Simulation summary

compound; symmetry; case; theory; remark; p-orbital spin population in the atom's PAW sphere [electrons]
wurtzite AlN; -; substitutional Ir impurity at the Al site (Ir(Al)), charge -1, spin 3/2, about C3v symmetry, nucleus: N with 3 Al at 1.84 Å and 1 Ir at 2.10 Å, 2.1 Å from the atom with the most spin; HSE06; -; 0.067
m-ZrO2; -; pair made of a substitutional Nb impurity at the Zr site and a substitutional Si impurity at the Zr site (Nb(Zr)–Si(Zr)), charge -1, spin 1, about C1 symmetry, nucleus: O with 1 Si at 1.69 Å, 1 Zr at 2.16 Å and 1 Nb at 2.26 Å, 2.26 Å from the atom with the most spin; HSE06; -; 0.004
HfSiO4; I41/amd; substitutional Fe impurity at the Hf site (Fe(Hf)), charge -1, spin 5/2, about D2d symmetry, nucleus: O with 1 Si at 1.61 Å, 1 Hf at 2.06 Å and 1 Fe at 2.32 Å, 2.32 Å from the atom with the most spin, mean of 4 alike; HSE06; -; 0.052
α-Al2O3; R-3c; pair made of a substitutional Cl impurity at the O site and a substitutional Mg impurity at the Al site (Cl(O)–Mg(Al)), charge +1, spin 1/2, about C1 symmetry, nucleus: O with 4 Al at 1.89 to 2.08 Å, 2.37 Å from the atom with the most spin; HSE06; this charge is never the stable one; 0.217
rutile (TiO2); -; substitutional Co impurity at the Ti site (Co(Ti)), charge -2, spin 3/2, about D2h symmetry, nucleus: O with 2 Ti at 1.86 to 1.87 Å and 1 Co at 2.08 Å, 2.08 Å from the atom with the most spin, mean of 4 alike; HSE06; -; 0.025
monoclinic Ga2O3; -; pair made of a substitutional Fe impurity at the Ga site and a substitutional Zn impurity at the Ga site (Fe(Ga)–Zn(Ga)), charge 0, spin 2, on the Ga site with 4 O at a mean 1.84 Å and the Ga site with 6 O at a mean 2.00 Å, about C1 symmetry, nucleus: O with 1 Fe at 1.75 Å, 1 Zn at 2.03 Å and 1 Ga at 2.05 Å, 1.75 Å from the atom with the most spin; HSE06; -; 0.026
tetragonal SrTiO3; -; substitutional Pt impurity at the Ti site (Pt(Ti)), charge +1, spin 1/2, about C1 symmetry, nucleus: O with 1 Pt at 1.93 Å, 1 Ti at 2.07 Å and 3 Sr at 2.64 to 2.78 Å, 1.93 Å from the atom with the most spin; HSE06; some of the distortion may be the host's own; 0.112
ferroelectric orthorhombic HfO2; -; pair made of a substitutional Mg impurity at the Hf site and the H interstitial (Mg(Hf)–H(i)), charge 0, spin 1/2, about C1 symmetry, nucleus: O with 1 Mg at 2.10 Å and 2 Hf at 2.24 to 2.27 Å, with the most spin; HSE06; "this charge is never the stable one; the electron may be partly the host's own"; 0.679
beta-Si3N4; P63/m; Al on Si's site next to Mg on Si's site, charge 0, spin 1/2, about C1 symmetry, nucleus: N with 3 Si at 1.72 to 1.73 Å, 2.74 Å from the atom with the most spin; HSE06; -; 0.027
wurtzite GaN; P63mc; interstitial Mo, charge +3, spin 3/2, about Cs symmetry, nucleus: N with 3 Ga at 1.95 to 1.98 Å and 1 Mo at 2.04 Å, 2.04 Å from the atom with the most spin; HSE06; -; 0.103
A-type La2O3; -; pair made of a substitutional Sr impurity at the La site and the H interstitial (Sr(La)–H(i)), charge -1, spin 1/2, about Cs symmetry, nucleus: O with 4 La at 2.34 to 2.45 Å and 1 H at 2.50 Å, 2.5 Å from the atom with the most spin, mean of 3 alike; HSE06; this charge is never the stable one; 0.044
wurtzite ZnO; P63mc; Cu on Zn's site next to Mg on Zn's site, charge 0, spin 1/2, about C1 symmetry, nucleus: O with 1 Mg at 1.95 Å, 1 Cu at 1.97 Å and 2 Zn at 1.97 to 1.98 Å, 1.97 Å from the atom with the most spin; HSE06; -; 0.033
ordered Hf0.5Zr0.5O2; Pc; pair made of a substitutional Al impurity at the Zr site and a substitutional Ta impurity at the Hf site (Al(Zr)–Ta(Hf)), polar orthorhombic phase, Hf and Zr in alternate (001) planes, charge +1, spin 1/2, about C1 symmetry, nucleus: O with 1 Al at 1.96 Å, 1 Hf at 2.32 Å and 1 Zr at 2.48 Å, with the most spin; HSE06; a lower, rearranged state exists; 0.665
tetragonal GeO2; -; substitutional Ga impurity at the Ge site (Ga(Ge)), charge 0, spin 1/2, about Cs symmetry, nucleus: O with 3 Ge at 1.87 to 1.93 Å, 2.6 Å from the atom with the most spin, mean of 2 alike; HSE06; -; 0.023
low quartz (SiO2); -; pair made of a substitutional C impurity at the O site and a substitutional Zr impurity at the Si site (C(O)–Zr(Si)), charge +1, spin 1/2, about C1 symmetry, nucleus: O with 1 C at 1.35 Å and 1 Si at 1.65 Å, 1.35 Å from the atom with the most spin; HSE06; a lower, rearranged state exists; 0.098
rutile SnO2; P42/mnm; substitutional Sc impurity at the Sn site (Sc(Sn)), charge 0, spin 1/2, about Cs symmetry, nucleus: O with 2 Sn at 2.16 to 2.18 Å and 1 Sc at 2.26 Å, with the most spin; HSE06; -; 0.702